Simulation summary

## ordered RhSb0.5As0.5 (Pmn21, no. 31)
r²SCAN results
number of electrons in occupied 4d states per Rh atom: 8.3
occupied Rh 4d band centre relative to E_F: -3.11 eV
number of electrons in occupied 5s states per Sb atom: 1.6
occupied Sb 5s band centre relative to E_F: -10.47 eV
number of electrons in occupied 5p states per Sb atom: 3.1
occupied Sb 5p band centre relative to E_F: -4.51 eV

## CePS (Pnma, no. 62)
r²SCAN results
product of resistivity and electron mean free path along the least favourable axis: 650 ×10⁻¹⁶ Ω m²
transport spin polarization: 14 %

## YPt7Sn2Ge2 (I4/mmm)
r²SCAN results
Re ε_r at 633 nm wavelength: -0.72
absorptive part ε_2 of the complex permittivity for 633 nm light: 20

## AgPd2Te4 (Fd-3m)
r2SCAN+rVV10 results
average atomic basin volume of silver from Bader analysis: 25.3 Å³
average atomic basin volume of palladium from Bader analysis: 18.1 Å³
average atomic basin volume of tellurium from Bader analysis: 30.9 Å³